| formula | case | method | remark | result |
|---|---|---|---|---|
| unsupported (010) nanosheet comprising 6 cationic layers of orthorhombic Pca21-Hf0.5Zr0.5O2 | slab with 2 additional O per side in a 27 Å² cell forming surface peroxide, c as the polar axis, Hf planes alternating with Zr planes | PBEsol on r²SCAN+rVV10 geometries | not checked against measurements; the bare film is only metastable | chemisorption energy per O from O2 as a peroxo species on the bare film (negative when favoured) 0.058 eV |
| unsupported (011) nanosheet comprising 8 cationic layers of orthorhombic Pca21-HfO2 | polarization along c, H2O adsorbed on both sides, 4 per side per 37 Å² surface cell | one-shot HSE06 on r²SCAN+rVV10 orbitals and geometries | the same calculation in r2SCAN+rVV10 missed its lab check; includes the effect of the field from its faces' net charge; the bare film is only metastable | reaction energy per H2O taken up by the bare film (negative if exothermic) -1.111 eV |
| unsupported (001) nanosheet comprising 6 cationic layers of orthorhombic Pca21-ZrO2 | polar c axis, 1 O replaced by N on the positive surface and as many H⁺ adsorbed on the negative surface per 27 Å² cell | HSE06 on r²SCAN+rVV10 geometries | not checked against measurements; rough, as the bare film leaves this phase | energy change relative to the clean slab per surface charge pair added, with NH3 uptake and H2O release (negative if favourable) 2.916 eV |